First-principles data

Calculations on Ru(PF2)2(PF3)2 adsorbed on the Ru(0001) surface with rev-vdW-DF2 yield a minimum Ru-Ru bond length between adsorbate and surface of 2.64 Å, a shortest P–Ru bond length between adsorbate and surface of 2.30 Å, a longest Ru–P bond in the adsorbed species of 2.43 Å and a longest F–P bond in the adsorbed species of 1.65 Å.